DFT results

r2SCAN run on RuAcPN in P4/nmm, #129 finished: unscreened intraband plasma energy = 3.77 eV, minimum principal-axis bare plasma energy ħω_p,min = 3.54 eV, energy of the lowest plasmon mode = 1.02 eV, interband threshold energy Eib = 1.03 eV, spectral width of the transmission window above the plasmon = 0.02 eV, solar-weighted absorptance of an optically thick sample = 65 %
r2SCAN run on ordered Ge₀.₅Si₀.₅ in Pmma, #51 finished: B/G = 1.35, longitudinal sound velocity = 6.55 km/s, shear wave velocity = 4.00 km/s, average speed of sound = 4.42 km/s, Debye temperature (ΘD) = 474 K, minimal lattice thermal conductivity (k_min) = 1.1 W/(m K)
r2SCAN run on Ta₂Sr₃O₈ in C2/c, #15 finished: per-atom electron population of the occupied Ta(5d) states = 2.4, centre of gravity of the occupied Ta 5d states with respect to the top of the valence band = -3.33 eV, per-atom electron population of the occupied O(2p) states = 5.1, centre of gravity of the occupied O 2p states with respect to the top of the valence band = -1.95 eV
r2SCAN run on MgBiF₅ in Immm, #71 finished: conduction-band effective mass = 0.87 m_0
r2SCAN run on Cu₂Ca₄SrN₄ in P4/ncc, #130 finished: valence-band separation Ev1 − Ev2 = 0.00 eV
r2SCAN run on Sc₇Te in Cmcm, #63 finished: largest sphere-integrated spin magnetic moment = 0.23 Bohr magnetons
r2SCAN run on Ag₂SiSe₃ in P2₁/c, #14 finished: elastic modulus c46 = 1.5 GPa
r2SCAN run on Ta4InC3 in P63/mmc finished: ħω_p = 3.39 eV, r.m.s. Fermi speed = 4.14 ×10⁵ m/s, figure of merit ρ0λ = 19.8 ×10⁻¹⁶ Ω m², lowest free-carrier plasma energy = 2.50 eV, maximum plasma frequency = 3.76 eV, ρ0λ along the best axis = 16.3 ×10⁻¹⁶ Ω m²
r2SCAN+rVV10 run on Np₂AcTl₃Te₆ in C2/m, #12 finished: average Bader volume per Tl atom = 32.9 Å³, average Bader volume per Ac atom = 27.4 Å³, average Bader volume per Np atom = 24.3 Å³, average Bader volume per Te atom = 45.1 Å³
r2SCAN+U run on Mo₃UCs₂O₁₂ in P2/c, #13 finished: me*[100] = 0.77 m_0, conduction-band effective mass normal to the (001) plane = 1.4 m_0, electron effective mass along [010] = 2.7 m_0
HSE06 run on Fe₃O₂F₄ in Cmmm, #65 finished: computed band-gap energy = 1.42 eV
r2SCAN run on Sc₂Ag₂CeS₆ in C2/m, #12 finished: electric field gradient Vzz at Ag = -8.93 ×10²¹ V/m², EFG asymmetry parameter η at the Ag site = 0.52, electric field gradient Vzz at Ce = 10.3 ×10²¹ V/m², EFG asymmetry parameter η at the Ce site = 0.25, electric field gradient Vzz at Sc = 1.06 ×10²¹ V/m², EFG asymmetry parameter η at the Sc site = 0.37
r2SCAN run on Sc₃MnSe₆ in R3, #146 finished: mean net atomic charge of Mn from Bader analysis = 1.23 e, mean net atomic charge of Sc from Bader analysis = 1.80 e, mean net atomic charge of Se from Bader analysis = -1.11 e
r2SCAN run on Pd₉NbTi₂ in P4/mmm, #123 finished: minimum Ti–Pd interatomic distance = 2.73 Å, shortest Pd–Pd distance = 2.76 Å, minimum Nb–Pd interatomic distance = 2.77 Å
r2SCAN run on NiSiAsP2 in Cm finished: volume-normalised absorption cross-section of a small spherical particle in water over 400–700 nm = 10 μm²/μm³, volume-normalised absorption cross-section of a small spherical particle in water over 700–1350 nm = 7.5 μm²/μm³
r2SCAN+rVV10 run on BaGeSe₃ in C2/m, #12 finished: elastic modulus c11 = 33.3 GPa, elastic modulus c12 = 20.2 GPa, elastic modulus c13 = 27.7 GPa, elastic modulus c22 = 71.0 GPa, elastic modulus c23 = 25.0 GPa, elastic modulus c33 = 43.2 GPa